| Compound | Space group | System | Functional | Remark | Calculated VBM–CBM gap [eV] | expt. |
|---|---|---|---|---|---|---|
| Zn3Cd2SSe4 | #160 | -3% (11-20) biaxial strain | HSE06 | - | 1.84 | - |
| AlTlCl2F4 | #12 | same cell size and shape as TlGaCl2F4 | HSE06 | - | 3.01 | - |
| Na2CdI4 | Cmmm | - | r2SCANh | - | 3.51 | - |
| SnGe3Si6 | R3m | -1.2% biaxial strain in the (0001) plane | HSE06 | - | 0.50 | - |
| Sb4Se4BrCl3 | P3m1 | -2.4% uniaxial strain along [1-100] | HSE06+D3(BJ) | - | 1.47 | - |
| WMn2Pt | P4/mmm | - | HSE06 | - | 0.00 | - |
| Lu3YO8 | #8 | - | SOGGA11-X | - | 8.07 | - |
| Ga2InZnBa | #44 | - | HSE06 | - | 0.00 | - |
| AlGaCdSSe3 | #1 | - | HSE06 | - | 2.97 | - |
| Ga2AsSb | P-4m2 | +2.25% biaxial strain in the (001) plane, other dimensions held | r²SCAN | doubtful: the gap is so narrow that the bands may be crossed or inverted | 0.14 | unstrained GaAs0.5Sb0.5 (alloy, F-43m): band gap = 0.81 eV |
| half-Heusler PtTiGe | #216 | - | r2SCAN-L | - | 0.96 | - |
| Cu2Mg3 | #164 | - | LDA | - | 0.00 | - |
| AlInBP3 | #8 | - | GW (G0W0 from PBEsol) | - | 1.27 | - |
| Ni2PdCo | #123 | - | HISS | doubtful: it relaxed to a cell whose proportions differ from the given one's by over 8% | 0.00 | - |
| Ti2Al2CN | Imm2 | - | SG4 | - | 0.00 | - |
| Zn2AgMg | #119 | - | r²SCAN | - | 0.00 | - |
| InKRb2Br4 | #10 | uniaxial strain ε = +2% along [001] | HSE06 | - | 3.91 | - |
| AlCuIrHf | #44 | - | HSE06 | - | 0.00 | - |
| In4P2AsSb | #156 | - | r2SCANh | - | 0.15 | - |
| ZrAgPdAu | Pmmm | - | r²SCAN | - | 0.00 | - |
| WTi5 | #2 | - | HSE06 | - | 0.00 | - |
| Lu2ZnC | P63/mmc | - | HSE06 | doubtful: it relaxed to a cell whose proportions differ from the given one's by over 8% | 0.00 | - |
| In2RuFeSc2 | #38 | uniaxial strain ε = +1.2% along [100] | LDA | - | 0.00 | - |
| Mg2Sc2N2SO | I4/mmm | - | HISS | - | 2.57 | - |